With r²SCAN, we obtain for SrCu3As2 (space group C2/m) a mean Bader charge on strontium atoms of 1.41 e, a mean Bader charge on copper atoms of 0.13 e and a mean Bader charge on arsenic atoms of -0.90 e.
With r²SCAN, we obtain for yttrium oxysulphide (space group No. 71) a mean Bader charge on yttrium atoms of 2.17 e, a mean Bader charge on oxygen atoms of -1.45 e and a mean Bader charge on sulfur atoms of -1.44 e.
With r²SCAN+U, we obtain for Cs5NpO5 (space group No. 12) a mean Bader charge on cesium atoms of 0.66 e, a mean Bader charge on neptunium atoms of 2.74 e and a mean Bader charge on oxygen atoms of -1.21 e.
Calculations on EuSbO2Br (space group Cmcm) with r²SCAN yield a mean Bader charge on europium atoms of 1.60 e, a mean Bader charge on antimony atoms of 1.87 e, a mean Bader charge on oxygen atoms of -1.34 e and a mean Bader charge on bromine atoms of -0.79 e.
Calculations on YMg2Sn3 (space group No. 65) with r²SCAN yield a mean Bader charge on yttrium atoms of 1.46 e, a mean Bader charge on magnesium atoms of 1.43 e and a mean Bader charge on tin atoms of -1.44 e.
Calculations on InCrTe3 (space group No. 11) with r²SCAN+rVV10 yield a mean Bader charge on indium atoms of 0.83 e, a mean Bader charge on chromium atoms of 1.02 e and a mean Bader charge on tellurium atoms of -0.62 e.
With r²SCAN, we obtain for ordered Ta1.5Nb0.5Fe (space group No. 123) a mean Bader charge on tantalum atoms of 0.49 e, a mean Bader charge on niobium atoms of 0.13 e and a mean Bader charge on iron atoms of -0.79 e.
Calculations on ZrPd8Sn2 (space group No. 12) with r²SCAN yield a mean Bader charge on zirconium atoms of 1.82 e, a mean Bader charge on palladium atoms of -0.42 e and a mean Bader charge on tin atoms of 0.77 e.
Calculations on ErAu2 (space group No. 139) with r²SCAN yield a mean Bader charge on erbium atoms of 1.73 e and a mean Bader charge on gold atoms of -0.87 e.
With r²SCAN, we obtain for KBi3O4I2 (space group No. 38) a mean Bader charge on potassium atoms of 0.83 e, a mean Bader charge on bismuth atoms of 1.83 e, a mean Bader charge on oxygen atoms of -1.24 e and a mean Bader charge on iodine atoms of -0.68 e.
Calculations on Y2Fe3Sn5 (space group No. 12) with r²SCAN yield a mean Bader charge on yttrium atoms of 1.61 e, a mean Bader charge on iron atoms of -0.19 e and a mean Bader charge on tin atoms of -0.53 e.
With r²SCAN, we obtain for Sc4IrCu3 (space group No. 123) a mean Bader charge on scandium atoms of 1.53 e, a mean Bader charge on iridium atoms of -2.32 e and a mean Bader charge on copper atoms of -1.27 e.
Calculations on SrCuAu4Al2 (space group No. 166) with r²SCAN yield a mean Bader charge on strontium atoms of 1.45 e, a mean Bader charge on copper atoms of 0.32 e, a mean Bader charge on gold atoms of -1.32 e and a mean Bader charge on aluminum atoms of 1.76 e.
Calculations on Mg2Pt3Cu2 (space group No. 65) with r²SCAN yield a mean Bader charge on magnesium atoms of 1.61 e, a mean Bader charge on platinum atoms of -1.19 e and a mean Bader charge on copper atoms of 0.16 e.
Calculations on MgAg6Ga (space group No. 123) with r²SCAN yield a mean Bader charge on magnesium atoms of 1.57 e, a mean Bader charge on silver atoms of -0.30 e and a mean Bader charge on gallium atoms of 0.24 e.
With r²SCAN+rVV10, we obtain for Cs2MoO2S2 (space group No. 14) a mean Bader charge on cesium atoms of 0.85 e, a mean Bader charge on molybdenum atoms of 2.19 e, a mean Bader charge on oxygen atoms of -1.01 e and a mean Bader charge on sulfur atoms of -0.94 e.